adlayer of atomic Al on Al/Cu-terminated η2-CuAl(001) (axes b < c < a), A = 1.23 nm²
functional: optB88-vdW//rev-vdW-DF2
remark: not checked against measurements; the surface itself rearranges
average formation energy per adsorbate with respect to solid Al, 16.2 adsorbates/nm²: 0.00 eV